With r2SCAN+rVV10 shifted to the HSE06 gap, we obtain for C$_{7}$H$_{2}$Ag$_{2}$O$_{6}$ (C2/c) a n(0) of 1.96, an electronic contribution to the dielectric constant of 3.83, a real part of the complex refractive index at 589 nm of 2.03, a double refraction at long wavelengths of 0.534, a birefringence value (Δn) at λ = 589 nm of 0.631 and an Abbe number of 15.

Calculations on La2Mg15In2 (R-3m) with r²SCAN yield an E$_{form}$ of -0.15 eV per atom.